Calculations on a free-standing 2D crystal of rhombohedral BiSbSeTe2 (R3m) (layer count 1) with r2SCAN+D3(BJ) (remark: doubtful) yield a CBM depth below vacuum of 4.02 eV.
Calculations on a free-standing 2D crystal of 2H-tin disulfide (3-layer stack) with r2SCAN+D3(BJ) yield a calculated Eg of 1.80 eV. Experimentally, SnS2 (P-3m1) has a band gap of 2.27 eV (monolayer).
Calculations on a (001) slab of cubic SnSTe (F-43m) (11.3 Å thick film) with GGA-PBEsol yield a DOS near EF (about ±0.2 eV) of 0.246 states/eV per atom.
Calculations on a (010) slab of monoclinic TiHfSi2 (P21/m) (5.5 Å thick film) with GGA-PBEsol yield a workfunction of 4.00 eV.
Calculations on a neutral Si vacancy (next to 3 Ge and 1 Si) in GeSi3 (R3m) (under +1% of biaxial strain in the (0001) plane ({111} on the underlying cubic axes), 52-atom cell) with GGA-PBE (remark: doubtful) yield a cell spin magnetic moment of 0.000 μB.
Calculations on Ta substituting for Zr in ZrSn2S6 (P-3m1) (1 in 4) with PBE+D3(BJ) yield an a-axis lattice constant of 3.629 Å, a c of 17.32 Å, an avg. dopant–NN distance (6 neighbors) of 2.487 Å and a relative change in volume per atom of -1.607 %.
With GGA-PBEsol, we obtain for a (110) slab of CuAu-type PtNi (3.8 Å thick film) a net spin moment of 0.60 Bohr magnetons per atom.
Calculations on a (010) slab of orthorhombic WTaSi4 (Cmmm) (8.0 Å thick film) with PW91 yield a workfunction of 4.30 eV.
With r2SCAN+D3(BJ), we obtain for iodine at the tellurium position (ITe) (site 2 of 2) in trigonal TaHf4S6Te4 (P-3m1) (1/16 substitution) a substitution energy of -0.15 eV.
With GGA-PBE, we obtain for a (110) slab of tetragonal PdNbY (I4mm) (11.4 Å thick film) (remark: doubtful: it includes the strain energy of another functional's geometry) a γ_surf of 1.27 J/m^2.
Calculations on nickel at the silver position (NiAg) in rhombohedral Al2AgPd4Li (R-3m) (1/4 substitution) with GGA-PBE (remark: doubtful: it includes the strain energy of another functional's geometry) yield a substitution energy of -0.19 eV.
With LDA, we obtain for bromine at the sulfur position (BrS) (next to 3 Mo) in hexagonal MoZrS4 (P-6m2) (1/16 substitution) (remark: doubtful: it includes the strain energy of another functional's geometry) a substitution energy of 0.60 eV.
With PBE+D3(BJ), we obtain for a free-standing 2D crystal of trigonal TiHf3S8 (P-3m1) (layer count 1) an ionization energy of 6.19 eV.
Calculations on oxygen at a substitutional site (OC) in a sheet of C (carbon) (1/32 substitution) with GGA-PBE yield a CBM depth below vacuum of 3.50 eV.
With LDA (VWN), we obtain for 1T-PtSSe a mean Fermi velocity ⟨vF⟩ of 4.123 10⁵ m/s.
With PET-MAD-S 1.6+D3(BJ) (machine-learned potential), we obtain for the (100) surface of Sr2ZrTiO6 (I4/m) (5.6 Å film) a γ_surf of 1.32 J/m^2.
Calculations on neutral antisite antimony on the arsenic sublattice (SbAs) (site 2 of 4) in trigonal Ga3As2Sb (P3m1) (36-atom supercell, referenced to the pure elements) with rSCAN (remark: doubtful: it includes the strain energy of another functional's geometry) yield an E_f of 0.31 eV.
Calculations on a free-standing 2D crystal of 3R-zinc indium sulfide (layer count 1) with PET-MAD-S 1.6+D3(BJ) (machine-learned potential) yield a cleavage energy Ecl of 0.57 J/m^2.
Calculations on a (010) slab of monoclinic TaBa2LaO6 (C2/m) (9.1 Å thick film) with GGA-PBEsol yield an average nearest-neighbor distance of 2.146 Å, a z_max − z_min of the slab's atomic positions of 8.512 Å and a smallest interatomic separation of 1.876 Å.
Calculations on a sheet of WTe2 with GGA-PBEsol yield a CBM depth below vacuum of 3.54 eV.
Calculations on a (110) slab of face-centered cubic copper (6.2 Å thick film) with GGA-PBEsol (remark: doubtful: it includes the strain energy of another functional's geometry) yield a γ_surf of 1.87 J/m^2. In the lab, Cu (Fm-3m) shows a mean surface energy of 1.7 J/m² (solid-vapor).
Calculations on a neutral nitrogen interstitial (N_i) in δ3-molybdenum mononitride (32-atom simulation cell, N-rich chemical potentials) with GGA-PBE yield an E_f of 6.92 eV.
With r²SCAN, we obtain for Mo substituting for Fe in bcc Fe (Im-3m) (1 in 32) (remark: doubtful: it includes the strain energy of another functional's geometry) a substitution energy of 0.15 eV.
Calculations on rhombohedral SnCdPAs (R3m) with GGA-PBE (remark: doubtful: it includes the strain energy of another functional's geometry) yield a formation enthalpy of -0.03 eV atom⁻¹.